Formula  Case  Functional  Remark  Energy change from the isolated neutral site and gaseous NH3 to the initial state [eV]
O vacancy near the interface of HfO2/SiO2 on Si(001)  0.3 Å into the Si from interface 1, the upper (001) face of Si against SiO2, total charge 0, reaction: Si-Si + NH3 → Si-NH2 + H-Si  DFT-HSE06  one path at one site in one model; the molecule starts bonded to another atom; not checked against measurements  -1.68